* the reaction 1/2 [CoCl2]2(g) + 5/2 SiH4(g) → CoSi2(s) + 1/2 SiCl4(g) + 5 H2(g): ωB97M-V with measured sublimation enthalpies and rev-vdW-DF2's formation energy of the solid (remark: this method missed its lab check) enthalpy of reaction at 298 K -3.58 eV
* SiH2Cl adsorbed on Si-terminated tetragonal MoSi2(112) precovered with 9.7 CO per nm², 1.24 nm² cell: rev-vdW-DF2 (remark: the surface itself rearranges; the layer rearranges into a lower form than its reference; an adsorbed state may be short-lived; the layer has a lower arrangement that the search missed; may include a further rebuilding of the surface) nearest-neighbour distance from adsorbate Si to surface Si 2.38 angstrom, length of the Si–H bond in the adsorbed state 1.49 angstrom, length of the Si–Cl bond in the adsorbed state 2.10 angstrom